trigonal gallium aluminum antimonide (GaAl2Sb3) (P3m1), (11-20) slab, 4.4 Å thick film by PBE+D3 → theoretical band gap 1.30 eV
hexagonal indium aluminum oxide (InAlO3) (P63/mmc), (10-10) slab, 5.6 Å thick film by PBEsol → E_surf 0.94 J m⁻²
fluorite-type cobalt disilicide, copper on the cobalt site, sublattice concentration 1/8 by PET-OMat-S (machine-learned potential) → substitution energy 1.23 eV
tetragonal ZrCuInBi intermetallic (P4/nmm), (100) slab, 4.2 Å thick film by PBE → work function φ 4.36 eV